Computed values

Q: What does r²SCAN+U give for KMnO2 (space group Pmmn, orthorhombic)?
A: The largest atomic moment is 3.32 μB, the magnetisation is 0.00 T and the lead of parallel spins over the best other order is -53 meV per magnetic atom.

Task: estimate the r²SCAN result for CaCo2RuB2 (space group Cmmm, orthorhombic).
Answer: largest atomic moment 0.71 μB, magnetisation 0.00 T, size of the spin polarisation at Fermi level 0.0 % and lead of parallel spins over the best other order -12 meV per magnetic atom